{"formula": "monoclinic Sn₄S₂SeTe", "sg": "Pm, monoclinic", "xc": "DFT (PBEsol)", "formation enthalpy [eV per atom]": -0.4}
{"formula": "cubic InMn₃C", "sg": "Pm3̄m, cubic", "xc": "DFT (PBEsol)", "formation enthalpy [eV per atom]": 0.0}
{"formula": "tetragonal NiCoFe₂Mn₂", "sg": "P4mm, tetragonal", "case": "(1,1) superlattice", "xc": "DFT (LDA)", "remark": "doubtful: it includes the strain energy of another functional's geometry", "formation enthalpy [eV per atom]": 0.2}
{"formula": "rhombohedral WTeO₆", "sg": "R32, rhombohedral", "case": "(2,2) superlattice", "xc": "DFT (r2SCAN)", "remark": "doubtful: it includes the strain energy of another functional's geometry", "formation enthalpy [eV per atom]": -1.6}
{"formula": "InGaNAs", "sg": "P3m1", "xc": "WC", "formation enthalpy [eV per atom]": -0.2}
{"formula": "MoSeTe", "case": "free-standing 2D crystal", "xc": "DFT (LDA)", "formation enthalpy [eV per atom]": -0.4}
{"formula": "rhombohedral TaLi₂SbS₆", "sg": "R3, rhombohedral", "case": "(1,1) superlattice", "xc": "DFT (PBEsol)", "formation enthalpy [eV per atom]": -0.7}
{"formula": "VSSe", "case": "sheet", "xc": "PBE+D3(BJ)", "remark": "doubtful", "formation enthalpy [eV per atom]": -0.7}